First-principles data

PdSnSe3 (space group C2/m) was studied in r2SCAN+rVV10, where its bulk elastic modulus equals 27 GPa.
Within r²SCAN, Y6C3S2 (space group C2/m) is found to have a bulk elastic modulus of 92 GPa.
LaPd2Au2Zn (space group Cmmm) was studied in r²SCAN, where its bulk elastic modulus equals 124 GPa.
sigma-Nb2Pt was studied in r²SCAN, where its bulk elastic modulus equals 226 GPa.
Within r²SCAN, CuSc2(P2O7)2 (space group P21/c) is found to have a bulk elastic modulus of 53 GPa.
Within r²SCAN, Pb2YSbO6 (space group C2/c) is found to have a bulk elastic modulus of 118 GPa.
Within r2SCAN+U, Bi6FeNb3O18 (space group P1) is found to have a bulk elastic modulus of 72 GPa.
Ag3Au2Zn2 (space group Immm) was studied in r²SCAN, where its bulk elastic modulus equals 112 GPa.
BaLaBS4 (space group P2_1/m) was studied in r²SCAN, where its bulk elastic modulus equals 46 GPa.
TaV3Mo4 (space group Pmmm) was studied in r²SCAN, where its bulk elastic modulus equals 236 GPa.
RbAu5 (space group P6/mmm) was studied in r²SCAN, where its bulk elastic modulus equals 86 GPa.
Pd2OF3 (space group Pm) was studied in r²SCAN, where its bulk elastic modulus equals 92 GPa.
Ag3Zn2Al3 (space group P-1) was studied in r²SCAN, where its bulk elastic modulus equals 96 GPa.
Y3Pd2Ag3 (space group P-62m) was studied in r²SCAN, where its bulk elastic modulus equals 82 GPa.
Within r²SCAN, Zn3(AsO4)2·4H2O (space group P-1) is found to have a bulk elastic modulus of 53 GPa.
Tutton salt Rb2Ni(SeO4)2·6H2O was studied in r2SCAN+U, where its bulk elastic modulus equals 27 GPa.
Ti5Si3C (space group P6_3/mcm) was studied in r²SCAN, where its bulk elastic modulus equals 161 GPa.
LaY3 (space group P6_3/mmc) was studied in r²SCAN, where its bulk elastic modulus equals 36 GPa.
Ag2HfIn (space group Fm-3m) was studied in r²SCAN, where its bulk elastic modulus equals 120 GPa.
Within r²SCAN, CaBi4Si3O13 (space group P6_3) is found to have a bulk elastic modulus of 83 GPa.
Within r²SCAN, Ag2BiMnS4 (space group Pmn2_1) is found to have a bulk elastic modulus of 46 GPa.
Within r2SCAN+rVV10, NaSrP (space group P-62m) is found to have a bulk elastic modulus of 42 GPa.
BaYAuSe3 (space group Cmcm) was studied in r2SCAN+rVV10, where its bulk elastic modulus equals 54 GPa.
Within r²SCAN, Mo3Co2N (space group P4132) is found to have a bulk elastic modulus of 279 GPa.